Simulation summary

DD-r²SCAN predicts that a Li_i-Au_Si pair in elemental silicon (ground-state configuration in each charge state) (remark: the spin is unsure) has a relaxation volume of the defect with charge 0 of 8.8 Å3, a dE_f/dε for biaxial strain in the (001) plane, tension positive, q = 0 of -69 meV/%, a lowest slope of formation energy vs. tensile strain among defect orientations, uniaxial stress along [110], charge 0 of -61 meV/% and a rate of change of the formation energy with uniaxial-stress tensile strain along [110], q = 0, highest value over orientations of -3 meV/%. binary-encounter-Bethe (BEB) theory on G0W0 levels//ωB97X-D3(BJ) gives gaseous CoCp(SMe2) (name: (cyclopentadienyl)(dimethyl sulfide)cobalt) (remark: not checked against measurements) a peak total electron-impact ionisation cross-section of 27.9 Å² and an electron energy at the ionization cross section maximum of 76 eV. r²SCAN+rVV10//rev-vdW-DF2 predicts that Al(C2H5)3 adsorbed on the PF3-precovered (2.2 nm⁻²), Al/Co-terminated CoAl(110) surface (0.91 nm² surface supercell) (remark: the same calculation in rev-vdW-DF2 missed its lab check on clean surfaces; an adsorbed state may be short-lived; it may split as it lands; the slab's lower magnetic state isn't used) has an adsorption energy (negative values indicate binding) of -1.52 eV and an adsorption energy relative to that on the clean surface (positive = destabilized) of 0.37 eV. r²SCAN predicts that diffusion of the pair of substitutional Ru and a vacancy on Al sites along the Σ5 (310)[001] symmetric tilt grain boundary in CsCl-type RhAl (remark: not checked against measurements; a path might leave an antisite behind; not relaxed in its magnetic state) has a migration activation energy Ea,m parallel to [1-30] of 4.27 eV.